Simulation summary

At the DFT-LDA level, Be-doped wurtzite Al0.75Sc0.25N with 6.25% cation substitution and compensating N vacancies on 2.08% of N sites (zero external stress, random alloy modelled by one Al33Sc12Be3N47 SQS, no domain walls) (remark: the same calculation in r2SCAN+rVV10 missed its lab check) shows a d33 of 17.6 pm/V, a d31 of -6.6 pm/V, a d15 of -3.1 pm/V and a d33,f piezo coefficient of a clamped thin film (c-axis direction) of 10.16 pm/V.

According to DFT (PBEsol), wurtzite AlN containing 50 at.% indium relative to total cations (zero external stress, random alloy modelled by one Al24In24N48 SQS, no domain walls) (remark: the same calculation in r2SCAN+rVV10 missed its lab check) has a d33 of 6.6 pm/V, a d31 of -3.1 pm/V, a d15 of -5.6 pm/V and a d33,f piezo coefficient of a clamped thin film (c-axis direction) of 4.48 pm/V.